HISS gives a pair made of a vacancy on the oxygen sublattice and a magnesium atom occupying a hafnium lattice site in hafnium zirconate (Pc, monoclinic) (on the O site with 2 Hf + 2 Zr neighbours at a mean 2.19 Å, net spin 1 μB at charge -1 and 0 μB at charge -2, in a metastable form at charge -1) (remark: the host also self-traps holes; such values missed their lab check) a vertical emission energy if radiative (hole capture at charge -2) of 4.00 eV and a vertical photoionization energy (hole release from charge -1) of 5.98 eV.
r2SCAN+rVV10 gives the (11-20) face of 4H-SiC, initially bare, after adsorbing 7.5 HF per square nanometre (1.07 nm² cell) (remark: from a provisional projection) a mean ICOHP of the intact back bonds to C before the modification (surface Si bonded to 1 F of the added atoms) of -8.54 eV and a mean ICOHP of the intact back bonds to C after the modification (surface Si bonded to 1 F of the added atoms) of -7.45 eV.